Calculated properties

With PBE+D3(BJ)-ATM, we obtain for trigonal Y2InN3 in P-3m1, #164 (5 GPa) a lowest ω_opt(Γ) (< 0 if imaginary) of 103.4 1/cm and an average ε∞ of 8.928.
With PET-OMat-S (machine-learned potential), we obtain for ZrO2 in P42/nmc (+3% uniaxial strain along [001], other dimensions held) a lowest ω_opt(Γ) (< 0 if imaginary) of 77.36 1/cm.
With PBEsol, we obtain for rhombohedral ScBi2FeO6 in R3, #146 (remark: not the ground state) a lowest ω_opt(Γ) (< 0 if imaginary) of 83.48 1/cm.
Calculations on PtCuAl in P3m1 with PET-OMat-S (machine-learned potential) yield a lowest ω_opt(Γ) (< 0 if imaginary) of 87.01 1/cm.
With PBE, we obtain for L12 AuCu3 in Pm-3m, #221 (at the lattice parameters of PdCu3) a lowest ω_opt(Γ) (< 0 if imaginary) of 128.7 1/cm.
Calculations on monoclinic Sc2Sb2Se3Te3 in Cm, #8 with SevenNet-0+D3(BJ) (machine-learned potential) yield a lowest ω_opt(Γ) (< 0 if imaginary) of 42.39 1/cm.
Calculations on wurtzite AlAs in P63mc with PBEsol yield a lowest ω_opt(Γ) (< 0 if imaginary) of 67.03 1/cm and an average ε∞ of 9.541. Measurements on AlAs (sphalerite, F-43m) find an electronic permittivity of 8.16 (extrapolated to high frequency).
With MACE-MPA-0 (machine-learned potential), we obtain for FePtPdNi in Pmm2 a lowest ω_opt(Γ) (< 0 if imaginary) of 73.00 1/cm.
Calculations on monoclinic HfPtS4 in P2/m, #10 (+2% [100] uniaxial strain, lateral dimensions fixed) with PBE+D3(BJ) yield a lowest ω_opt(Γ) (< 0 if imaginary) of -83.84 1/cm.
With PBE, we obtain for cotunnite HfO2 in Pnma (+2% biaxial strain in the (010) plane, other dimensions held) a lowest ω_opt(Γ) (< 0 if imaginary) of 73.08 1/cm, an average ε∞ of 5.681 and a direction-averaged n(0) of 2.384. When unstrained HfO2 (phase not stated) is measured, the electronic permittivity is 4 (refractive index squared) and the refractive index is 1.95 (infrared).
Calculations on orthorhombic GaBPSb in Pmm2, #25 with MACE-MPA-0 (machine-learned potential) yield a lowest ω_opt(Γ) (< 0 if imaginary) of 82.21 1/cm.
Calculations on galena (PbS) in Fm-3m (+3.6% shear strain between [001] and [110]) with r2SCAN+SOC yield a lowest ω_opt(Γ) (< 0 if imaginary) of -56.14 1/cm.
Calculations on HgCd7S6Se2 in Cm with Stillinger-Weber (force field) yield a lowest ω_opt(Γ) (< 0 if imaginary) of 53.28 1/cm.
Calculations on 1T-HfSe2 (ε_[11-20] = -0.5%, uniaxial) with PET-OMat-S+D3(BJ) (machine-learned potential) yield a lowest ω_opt(Γ) (< 0 if imaginary) of 87.25 1/cm.
Calculations on CuAu-ordered Ga2SbAs with r2SCAN (remark: doubtful) yield a lowest ω_opt(Γ) (< 0 if imaginary) of 67.31 1/cm.
Calculations on hexagonal TiSiC2 in P6_3mc, #186 ((11-20) biaxial strain, ε∥ = +1.6%, ε⊥ = 0) with PBE yield a lowest ω_opt(Γ) (< 0 if imaginary) of 84.31 1/cm.